[r2SCAN] InGaZnO4 (R3m) with W on 6.25% of the Ga sites (7.7×10²⁰ cm⁻³), crystal with Ga and Zn in separate layers, periodic array of neutral dopants, at the undoped r2SCAN lattice, site symmetry 3m, no spin-orbit coupling (remark: not checked against measurements; another form is close in energy, and other methods may prefer it): shift of the valence band edge on doping (aligned at the host's cores) = -0.027 eV, spectral weight kept by the valence band edge = 95 %, share of the valence band edge on W = 0.2 %, spin splitting of the valence band edge (minority minus majority) = 0.008 eV, shift of the conduction band edge on doping (aligned at the host's cores) = 0.008 eV, spectral weight kept by the conduction band edge = 99 %
[HSE06 on r²SCAN geometries] amorphous In-Ga-Zn oxide (In:Ga:Zn = 1:4:1), O atom (bonded to 1 In and 2 Ga; 2.88 Å from the defect) at an O vacancy holding one H (charge -1; as H on metal; the missing O was bonded to 1 In and 3 Ga; nearest metals Ga at 1.8 Å, Ga at 2.0 Å, In at 2.5 Å, Ga at 2.5 Å and Ga at 3.1 Å) (remark: such values missed their lab check; a learned potential made the glass; metals trap two of the electrons, and in HSE06 such forms are almost never as stable as charge +1): quadrupole coupling C_Q of ¹⁷O = 6.44 MHz
[LAK with a full core hole on r²SCAN geometries] amorphous Ga-Zn oxide (Ga:Zn = 2:1), O atom (neighbours Ga at 1.85 Å (which has 4 O), Ga at 1.87 Å (4 O), Ga at 1.97 Å (5 O)) (the higher in binding energy of 2 such), defect-free, quenched sample 3, 1 eV broadening, energy scale calibrated to ZnO's measured peak (remark: not checked against measurements; a learned potential made the glass): peak cross-section of the O K-edge absorption (1st of 2 peaks) = 1.34 Mb, peak cross-section of the O K-edge absorption (2nd of 2 peaks) = 0.98 Mb
[PBEsol on HSE06 geometries] zinc-blende GaAs in F-43m, Pd on Ga's site, charge 0, spin 3/2, about Td symmetry, nucleus: Ga with 4 As at 2.45 Å, 8.01 Å from the atom with the most spin, mean of 12 alike (remark: the ground state is unsure; the isotropic part lacks core polarization): isotropic ⁶⁹Ga hyperfine coupling a = 6.51 MHz, axial ⁶⁹Ga hyperfine coupling b (A∥ = a + 2b) = 0.66 MHz
[r2SCAN] tetragonal O2Ti in I41/amd, anatase, uniaxial-stress tensile loading along [001]: transverse strain (perpendicular to the load and to [100], at 15% tensile strain) = -4.4 %
[G0W0@ωB97X-D3(BJ)//ωB97X-D3(BJ)] gaseous Fe(CO)4(NMe3), name: tetracarbonyl(trimethylamine)iron (remark: not checked against measurements): binding energy of occupied level 19 (counted from the highest, with levels of like energy grouped) = 34.1 eV
[r²SCAN on r²SCAN+rVV10 geometries] hydroxylated α-cristobalite SiO2(101) (single silanols, 4.9 OH/nm²), C atom (in CH2In; bonded to 2 H and In) of the adsorbed product of the step O-InMe2* → O-In(CH2)* + CH4 (earlier: InMe3 binds at O-H and loses Me as CH4), adsorbate coverage of 0.61 per nm² (remark: the product may have lower forms): Bader charge of C (ground state) = -0.53 e, Bader charge of C (with the core hole, counting its charge) = -1.12 e, adsorbate's gain of Bader electrons with the core hole (which overstates the charge transfer) = 0.24
[r2SCAN] interstitial O near the interface of amorphous Al2O3 on amorphous SiO2, 0.5 Å into the amorphous Al2O3 from interface 2, bonded to 1 O + 1 Si at charge +1, bonded to 1 Al + 1 Si at charge -2, Fermi level at the VBM of amorphous Al2O3, against O2 molecules (remark: one site in one model; the defect moves or rebonds away from this site; not checked against measurements): formation energy (charge -1) = 1.83 eV, formation energy (charge -2) = 3.24 eV
[LAK on r²SCAN geometries] amorphous In-Ga-Zn-O (In:Ga:Zn = 1:1:2), nearest metal to an H on metal at an O vacancy holding one H (charge -1; with two electrons trapped on metals) (remark: such values missed their lab check; a learned potential made the glass; some sites may ionize in a larger cell; some sites include a lasting rearrangement of the glass; most sites are probably less stable than at charge +1): size of the quadrupole coupling C_Q of ⁶⁷Zn (mean over 18 sites where that is Zn) = 20.9 MHz, size of the quadrupole coupling C_Q of ⁶⁷Zn (lowest of 18 sites where that is Zn) = 11.0 MHz, size of the quadrupole coupling C_Q of ⁶⁷Zn (highest of 18 sites where that is Zn) = 37.9 MHz, scatter (1σ) of the size of the quadrupole coupling C_Q of ⁶⁷Zn (over 18 sites where that is Zn) = 5.7 MHz
[r²SCAN+rVV10] bare Cu(111), reaction F* + BF2* → BF3 (ligand's removal by a reducing agent's fragment; following BF3 → BF2* + F*; the grafted B is bonded to two Cu of the surface), 0.88 nm² cell (remark: not checked against measurements): reaction energy (to the separated products) = -0.85 eV, reaction energy (to the adsorbed products, before desorption) = -1.13 eV, desorption energy of the gaseous product = 0.28 eV
[r²SCAN+rVV10] B_Ga complexed with Sc_Ga at the (21-30) wall between 180° domains in wurtzite-structured GaN, array of kinks spaced 2.5 cells apart on an IDB*, wall moves as the kinks move, defect of charge 0 with its members at (0.333, 0.667, 0) and (-0.667, -0.333, 0) of the non-polar parent cell, wall area 87 Å²/defect: shortest bond of Sc (in its preferred domain) = 2.04 Å, Bader charge of Sc (in its preferred domain) = 1.90 e
[HSE06 on r²SCAN geometries] amorphous In-Ga-Zn-O (In:Ga:Zn = 3:1:1), Zn atom (bonded to 6 O; 3.62 Å from the defect) at an O vacancy (charge 0; the missing O was bonded to 2 In and 2 Zn; nearest metals Zn at 1.4 Å, Zn at 1.5 Å, In at 2.4 Å, In at 2.6 Å and Zn at 3.6 Å) (remark: such values missed their lab check; a learned potential made the glass; the sign means little, as η is near 1): quadrupole coupling C_Q of ⁶⁷Zn = 16.4 MHz
[r²SCAN on HSE06 geometries] monoclinic O2Zr, O-site C paired with Zr-site Al (C_O–Al_Zr), charge +2, spin 1/2, on the O site with 3 Zr at a mean 2.09 Å, about C1 symmetry, nucleus: Zr with 6 O at 2.02 to 2.29 Å and 1 C at 2.63 Å, 2.63 Å from the atom with the most spin (remark: the isotropic part lacks core polarization; in a test radical the isotropic part was over 25% off the all-electron value): axial ⁹¹Zr hyperfine coupling b (A∥ = a + 2b) = -7.64 MHz
[harmonic transition-state theory on r²SCAN+rVV10//rev-vdW-DF2] reaction PtF6* → PtF5* + F* on Si-terminated PtSi(011) (axes b < a < c) precovered with 5.7 Cl per nm², surface cell area 1.58 nm² (remark: the same calculation in rev-vdW-DF2 missed its lab check on clean surfaces' barriers; the surface itself rearranges; the layer rearranges into a higher form than its reference, and a lower one may exist; any barrier to entering the layer is left out; no saddle, as the path falls straight to the products; may be too fast, as any rise to the separated fragments isn't counted; further bonds break past the saddle): log10 of the reaction probability per collision from the gas (300 °C, if the layer doesn't block it) = 0.0
[transition-state theory on r²SCAN-D4//PBE0-D3(BJ)] the gas-phase reaction AlMeCl2 + H2O → AlCl2(OH) + CH4 (remark: not checked against measurements; the reactants first form a complex; the barrier from the reactants' complex may be much higher): log10 of the rate per molecule in s⁻¹ under 100 Pa of the co-reactant (200 °C) = 5.0, log10 of the rate per molecule in s⁻¹ under 100 Pa of the co-reactant (300 °C) = 4.5, log10 of the rate per molecule in s⁻¹ under 100 Pa of the co-reactant (400 °C) = 4.2
[HSE06 ΔSCF on r²SCAN geometries] amorphous In-Zn-O with In:Zn = 1:3, O atom (neighbours Zn at 1.95 Å (which has 4 O), Zn at 2.01 Å (4 O), Zn at 2.02 Å (4 O), In at 2.28 Å (6 O)), pristine structure from quench run 5 (remark: not checked against measurements; a learned potential made the glass): core-level O 1s binding-energy shift (relative to its element's mean in the defect-free film) = -0.24 eV
[harmonic transition-state theory on optB88-vdW//rev-vdW-DF2] *SiH4 + *I → *SiH3 + *HI on the mixed Si/Ti-terminated Ti5Si3(0001) surface (remark: the same calculation in rev-vdW-DF2 missed its lab check on barriers; the program warned about an electronic state; a much lower path may exist; the path's real top is probably higher; only an estimate, as no saddle converged): log10 of the forward rate constant in s⁻¹ (200 °C, per site at unit coverages) = -18.7, log10 of the forward rate constant in s⁻¹ (300 °C, per site at unit coverages) = -13.0, log10 of the forward rate constant in s⁻¹ (400 °C, per site at unit coverages) = -9.0, log10 of the backward rate constant in s⁻¹ (300 °C, per site at unit coverages) = 7.0
[r2SCAN] amorphous In-Zn-O with In:Zn = 1:1, O atom (bonded to 1 In and 3 Zn; 3.43 Å from the defect) at an O vacancy (charge 0; the missing O was bonded to 1 In and 2 Zn; nearest metals In at 1.2 Å, Zn at 1.8 Å, Zn at 1.8 Å, In at 3.4 Å and Zn at 3.5 Å) (remark: not checked against measurements; a learned potential made the glass; with the core hole its sign may differ): initial-state O 1s binding-energy shift (relative to its element's mean in the defect-free film) = -0.15 eV, initial-state O 1s binding-energy shift (relative to the same atom without the defect) = 0.21 eV
[r2SCAN] H interstitial in an amorphous Sn-Zn mixed oxide (Sn:Zn = 1:2 by moles of metal), averaged across sites (remark: a learned potential made the glass; not checked against measurements; leaves out levels buried in the valence band, so may be too shallow; some of its traps are shallow in r2SCAN, and may ionise in a larger cell): filled Kohn-Sham defect level relative to the conduction band minimum (charge -1, as a hydroxyl beside two trapped electrons) = -0.32 eV
[r2SCAN] amorphous In-Ga-Zn-O (In:Ga:Zn = 2:1:3), O atom (bonded to 1 In and 3 Zn; 2.95 Å from the defect) at an O vacancy holding one H (charge +1; as H on metal; the missing O was bonded to 4 In; nearest metals In at 2.1 Å, In at 2.2 Å, In at 2.4 Å, In at 2.7 Å and Zn at 3.0 Å) (remark: not checked against measurements; a learned potential made the glass; without the cell's charged background, about 0.2 eV higher per unit of positive charge; with the core hole its sign may differ): initial-state O 1s binding-energy shift (relative to its element's mean in the defect-free film) = 0.08 eV, initial-state O 1s binding-energy shift (relative to the same atom without the defect) = 0.18 eV
[ωB97M-V//ωB97X-D3(BJ)] the gas-phase ion-pair formation e⁻ + Al(NMe2)3 → Al(NMe2)2⁻ + NMe2⁺ (rearranged) + e⁻ (remark: not checked against measurements): thermochemical threshold energy at 0 K = 8.55 eV
[transition-state theory with Eckart tunneling on ωB97M-V//ωB97X-D3(BJ)] gas-phase reaction GeCl4 + PH3 → GeCl3PH2 + HCl (remark: this method missed its lab check on rates): log10 of the rate constant in cm³ molecule⁻¹ s⁻¹ (100 °C, high-pressure limit) = -34.4, log10 of the rate constant in cm³ molecule⁻¹ s⁻¹ (200 °C, high-pressure limit) = -29.8, log10 of the rate constant in cm³ molecule⁻¹ s⁻¹ (300 °C, high-pressure limit) = -26.8, log10 of the rate constant in cm³ molecule⁻¹ s⁻¹ (400 °C, high-pressure limit) = -24.7
[optB86b-vdW on r²SCAN geometries] hexagonal NNb in P-6m2, vacancy-mediated La diffusion, Nb-site species + V_Nb pair, chemical-potential range cut off by elemental precipitation or spontaneous vacancies, stability against other compounds not imposed (remark: the same calculation in r2SCAN missed its lab check; diffusion in real samples may be far faster): activation energy of diffusion with equilibrium vacancies (Nb-rich) = 5.65 eV, activation energy of diffusion with equilibrium vacancies (N-rich) = 2.98 eV
[PBEsol on r²SCAN geometries] Rh atom inserted into amorphous Ta3N5, most stable site in each amorphous cell, cell-averaged (remark: not checked against measurements; a learned potential made the glass; charge or spin leaves the guest in some cells; a charge between them is left out, as it didn't stay on the guest): transition level above valence band (+1/-1) = 1.09 eV